According to rev-vdW-DF2, the band of the skeletal bend at Ti bonded to three N and three O (mixed with the motion of the slab's own bonds; 5 modes per cell) on TiN(111), with a full layer of O in the places of the next N (0.9 nm² cell) (remark: not checked against measurements; an idealized termination; less sure, as it couples to atoms that were held) has an integrated IR absorption intensity per cell, polarised along the surface normal of 0.0 km/mol.